With r2SCAN+rVV10, we obtain for TiPTe (Immm) a density of states within about 0.2 eV of the Fermi level of 0.107 states/eV per atom. With DFT (r2SCAN), we obtain for BaSrTa₂N₂Se₄ (I4mm) a density of 6.878 g/cm³, a mean distance to the nearest neighbour of 2.419 Å, a lattice constant a of 7.296 Å, a lattice constant c of 8.442 Å and a mean distance from the Se site to its 2 nearest neighbours of 2.628 Å. Calculations on Cs₂H₂SSe (Pm) with DFT-PBEsol yield a volume of 31.0 Å³ per atom. With DFT-PBEsol, we obtain for PtCuAl (Ama2) a lowest optical phonon at the zone centre (negative if imaginary) of 90.03 cm⁻¹, an electron-phonon coupling constant λ of 0.374 and an electrons' mean free path at 300 K of 9.862 nm. Calculations on LaScNi₂Sn₂ (P3̄m1) (at 3 GPa) with DFT (LDA) yield a calculated band gap of 0.00 eV. With hybrid DFT (HSE06), we obtain for HfIrCoIn (Imm2) a volume of 16.5 Å³ per atom. With AM05, we obtain for Ti₃VC₂ (R3̄m) a calculated band gap of 0.00 eV. Calculations on Ag₂ZnPbTe₄ (I4̄2m) with DFT (r2SCAN) yield a formation energy of -0.22 eV per atom. With DFT (r2SCAN), we obtain for TaPd₆In (P4/mmm) a resistivity at 300 K of 14.8 μΩ cm. With DFT-PBEsol, we obtain for Sr₂IrPtGe₆ (Amm2) a longitudinal speed of sound in a polycrystal of 4.307 km/s, a transverse speed of sound in a polycrystal of 2.334 km/s and an elastic Debye temperature of 285.4 K. With WC, we obtain for MgAg2SnTe4 (I-4) (+2.4% uniaxial strain along [100]) a volume of 33.5 Å³ per atom. Calculations on LuNbS₄ (P2/c) with DFT (r2SCAN) (remark: without LO-TO splitting) yield a highest zone-center phonon frequency of 432 cm⁻¹. Calculations on MoTlOCl₄ (C2) (+1.5% biaxial strain in the (100) plane, other dimensions held) with hybrid DFT (HSE06) yield a net magnetic moment of 0.14 μB per atom. With rVV10, we obtain for Hf₂Sn₃S₁₀ (P3̄m1) (+1.8% shear strain between [11-20] and [0001]) a lowest optical phonon at the zone centre (negative if imaginary) of 12.79 cm⁻¹. Calculations on HfZr₂Cu (P4/mmm) (+1.6% biaxial strain in the (001) plane) with PET-OMat-S (machine-learned potential) yield a volume of 20.3 Å³ per atom. Calculations on CoNi₃Mn₄ (Im3̄m) with hybrid DFT (HSE06) yield a formation energy of -0.37 eV per atom.